Simulation summary

Task: estimate the r2SCAN meta-GGA result for Si at the O position in Al2MgO4 spinel (#227) (remark: this charge state isn't settled).
Answer: Bader charge of the Si atom (defect charge +5) 2.74 e, Bader charge of the Si atom (defect charge +4) 1.68 e, Bader charge of the Si atom (defect charge +1) -0.82 e, Bader charge of the Si atom (defect charge 0) -1.47 e, Bader charge of the Si atom (defect charge -1) -2.13 e and Bader charge of the Si atom (defect charge -2) -2.77 e